crystal & experimental value & functional & P-wave velocity [km/s] & speed of sound (shear) [km/s] & T$_{D}$ [K] \\
\hline
ferroelectric lithium tantalate & longitudinal speed of sound 6.16 km/s, transverse speed of sound 3.6 km/s, Debye temperature 452 K (single crystal, diffraction) & optB88-vdW & 5.83 & 3.48 & 520 \\